DFT results

compound & space group & theory & ground-state exciton binding energy including lattice screening [eV] & radius of the lowest excitonic state with phonon screening [Å] & ionic-screening reduction in Eb relative to its value with electronic screening only (lowest exciton, direct or indirect) [%] & phonon energy at which the cumulative ionic screening reaches 90% of its total [meV] \\
\hline
Au₂In₂SeF₆ & Fd3̄m & DFT (r2SCAN) & 0.1108 & 7.8 & 59 & 64 \\